{"compound": "a-GaZnO (Ga:Zn = 2:1)", "system": "O atom (of a hydroxyl; neighbours Zn at 2.02 Å (which has 4 O), Zn at 2.11 Å (5 O), Ga at 2.23 Å (4 O); H at 0.967 Å; 0.97 Å from the defect) at interstitial H (charge -1; as a hydroxyl; nearest metals Ga at 2.5 Å, Zn at 2.5 Å, Zn at 2.5 Å, Ga at 3.0 Å and Ga at 3.0 Å)", "method": "HSE06 ΔSCF on r2SCAN geometries", "remark": "a learned potential made the glass; metals trap two of the electrons; includes a lasting rearrangement of the glass; without the cell's charged background, about 0.2 eV higher per unit of positive charge", "ΔEB(O 1s) with respect to the pristine-film O average [eV]": 0.38}
{"compound": "In-Ga-Zn oxide (amorphous, 5:1:6 metal atomic ratio)", "system": "O atom (neighbours Zn at 1.96 Å (which has 4 O), Zn at 2.00 Å (4 O), In at 2.14 Å (5 O), In at 2.35 Å (6 O)), defect-free, melt-quenched sample 5", "method": "HSE06 ΔSCF on r2SCAN geometries", "remark": "not checked against measurements; a learned potential made the glass", "ΔEB(O 1s) with respect to the pristine-film O average [eV]": 0.04}
{"compound": "In-Ga-Zn oxide (amorphous, 10:1:1 metal atomic ratio)", "system": "O atom (neighbours Ga at 1.92 Å (which has 3 O), In at 2.10 Å (6 O), In at 2.12 Å (6 O); 3.14 Å from the defect) at an O vacancy with one H 3.3 Å away (charge -1; as H on metal; the missing O was bonded to 2 Ga and 1 Zn; the metals nearest to the vacant site are Ga at 1.6 Å, In at 2.0 Å, Ga at 2.2 Å, Zn at 3.3 Å and In at 3.7 Å)", "method": "r2SCAN ΔSCF", "remark": "not checked against measurements; a learned potential made the glass; it may ionize in a larger cell; metals trap two of the electrons, and in HSE06 such forms are almost never as stable as charge +1; includes a lasting rearrangement of the glass; without the cell's charged background, about 0.2 eV higher per unit of positive charge", "ΔEB(O 1s) with respect to the pristine-film O average [eV]": -0.36}
{"compound": "clean (110)-oriented GaAs surface", "system": "O atom (bonded to C; one of 2 alike) of intact adsorbed CoCp(CO)2, surface concentration Γ = 0.74 nm⁻²", "method": "PBEsol ΔSCF on r2SCAN+rVV10 geometries", "remark": "not checked against measurements; less sure, as electrons probably drifted into a level that the hole pulls down", "core-level O 1s binding-energy shift (relative to O bonded to C in gaseous CoCp(CO)2) [eV]": -0.47}
{"compound": "Al₂O₃ film on (0001)-oriented 4H-SiC", "system": "O atom (bonded to 3 Al at 1.79 to 1.96 Å; 4.8 Å from the defect's centre; 4.0 Å into the amorphous Al2O3 from the interface at the C face (000-1) of 4H-SiC) at an O vacancy (charge -2; 1.8 Å into the amorphous Al2O3 from the interface at the C face (000-1) of 4H-SiC) in a stack", "method": "r2SCAN ΔSCF on HSE06 geometries", "remark": "atoms' shifts narrowly missed their lab check; one small model of the interface", "O 1s chemical shift relative to the same atom in the absence of the defect [eV]": -0.53}
{"compound": "amorphous form of Ga₂O₃", "system": "O atom (of those within 4 Å) whose 1s level changes most at an O vacancy (charge +2)", "method": "LAK ΔSCF on r2SCAN geometries", "remark": "not checked against measurements; a learned potential made the glass; without the cell's charged background, about 0.2 eV higher per unit of positive charge; some sites aren't minima in HSE06; some sites include a lasting rearrangement of the glass", "O 1s XPS binding-energy shift from the element's mean in the defect-free film (39-site average) [eV]": 0.35, "O 1s BE shift vs. the defect-free film's O mean (lowest of 39 sites) [eV]": -1.13, "Eb(O 1s, highest of 39 sites) − Eb(O 1s, defect-free film mean) [eV]": 1.15, "O 1s XPS binding-energy shift from the element's average in the defect-free film (mean over the 34 sites 3-fold coordinated by Ga) [eV]": 0.43, "O 1s XPS binding-energy shift from the element's average in the defect-free film (mean over the 3 sites 4-fold coordinated by Ga) [eV]": 0.35}
{"compound": "HfO₂/SiO₂/Si(001)", "system": "O atom (bonded to 3 Hf at 2.03 to 2.17 Å; 5.2 Å from the defect's centre; 1.1 Å into the amorphous HfO2 from the SiO2/HfO2 interface nearest the channel's upper face) at an O vacancy (charge 0; 0.1 Å into the amorphous SiO2 from the SiO2/HfO2 interface nearest the channel's upper face) in a stack", "method": "r2SCAN ΔSCF on HSE06 geometries", "remark": "atoms' shifts narrowly missed their lab check; one small model of the interface; includes this model's interface dipole", "O 1s core-level shift relative to the mean binding energy inside the defect-free amorphous SiO₂ on the channel's upper face [eV]": -1.57}
{"compound": "orthorhombic Hf₀.₅Zr₀.₅O₂ film between (001)-oriented tungsten electrodes, with 6.0 extra oxygen atoms per square nanometer", "system": "O atom (bonded to 1 W at 2.00 Å and 2 Zr at 2.09 to 2.12 Å; 3.4 Å from the defect's centre; 2.1 Å into the orthorhombic Hf0.5Zr0.5O2 from the electrode's outer plane that the polarization points towards) at C on O's site (in the electrode's outer plane that the polarization points towards) in a stack", "method": "PBEsol ΔSCF on r2SCAN geometries", "remark": "atoms' shifts narrowly missed their lab check; one small model of the interface; the stack has a lower, rebuilt form; atoms move off their sites", "O 1s chemical shift relative to the same atom in the absence of the defect [eV]": 0.67, "O 1s binding-energy shift excluding final-state screening, vs. the same atom with no defect [eV]": 0.61, "final-state contribution to the O 1s core-level shift relative to the same atom without the defect [eV]": 0.06}
{"compound": "monoclinic HfO₂", "system": "(In(Hf)–Ti(Hf)) defect complex, charge -1, atom: O with 1 Ti at 1.83 Å, 1 Hf at 2.16 Å and 1 In at 2.17 Å, 1.8 Å from the defect", "method": "r2SCAN ΔSCF", "remark": "such values missed their lab check", "O 1s binding energy shift with respect to the corresponding site in the pristine bulk [eV]": -0.18, "O 1s core-level shift with respect to the site-averaged pristine bulk value [eV]": -0.43, "initial-state component of the oxygen 1s XPS chemical shift, referenced to the same crystallographic site in the defect-free host [eV]": 0.20, "final-state relaxation contribution to the O 1s BE shift from the perfect-lattice value at the same site [eV]": -0.38}
{"compound": "In-Ga-Zn oxide (amorphous, 2:1:3 metal atomic ratio)", "system": "O atom (neighbours Zn at 1.85 Å (which has 3 O), Zn at 1.93 Å (4 O), In at 2.07 Å (5 O); 3.37 Å from the defect) at an O vacancy (charge +2; the missing O was bonded to 1 Ga and 3 Zn; nearest metals Zn at 2.3 Å, Zn at 2.4 Å, Zn at 2.6 Å, Ga at 3.0 Å and Zn at 3.4 Å)", "method": "LAK ΔSCF on r2SCAN geometries", "remark": "not checked against measurements; a learned potential made the glass; without the cell's charged background, about 0.2 eV higher per unit of positive charge", "ΔEB(O 1s) with respect to the pristine-film O average [eV]": 0.36}
{"compound": "a-InGaO (In:Ga = 3:1)", "system": "O atom (of a hydroxyl; neighbours Ga at 1.95 Å (which has 3 O), In at 2.16 Å (5 O); H at 1.015 Å; 1.02 Å from the defect) at interstitial H (charge -1; as a hydroxyl; nearest metals Ga at 2.3 Å, In at 2.4 Å, Ga at 2.6 Å, In at 2.6 Å and In at 3.4 Å)", "method": "HSE06 ΔSCF on r2SCAN geometries", "remark": "a learned potential made the glass; it may ionize in a larger cell; metals trap two of the electrons, and in HSE06 such forms are almost never as stable as charge +1; without the cell's charged background, about 0.2 eV higher per unit of positive charge", "ΔEB(O 1s) with respect to the pristine-film O average [eV]": 0.32}
{"compound": "a-GaZnO (Ga:Zn = 1:1)", "system": "O atom (neighbours Ga at 1.87 Å (which has 4 O), Ga at 1.89 Å (4 O), Ga at 1.91 Å (3 O); 2.98 Å from the defect) at an O vacancy (charge 0; the missing O was bonded to 1 Ga and 2 Zn; nearest metals Ga at 1.4 Å, Zn at 1.5 Å, Zn at 1.8 Å, Ga at 3.3 Å and Ga at 3.4 Å)", "method": "LAK ΔSCF on r2SCAN geometries", "remark": "not checked against measurements; a learned potential made the glass", "ΔEB(O 1s) with respect to the pristine-film O average [eV]": 0.48}